Simulation summary

Formula  Symmetry  Case  Functional  Remark  Surface energy per unit area [J/m²]
orthorhombic ZnSi<sub>2</sub>O<sub>5</sub>  Cmcm  (001)-oriented surface, thickness t = 9.7 Å  DFT (LDA)  doubtful: it includes the strain energy of another functional's geometry  1.15